{"compound": "CaRu2O6(0001) surface", "space_group": "P-31m", "method": "r2SCAN meta-GGA", "specific surface energy [J m⁻²]": 0.86}
{"compound": "ScAlSi(20-21) surface", "space_group": "P-62m", "method": "r2SCAN meta-GGA", "specific surface energy [J m⁻²]": 1.24}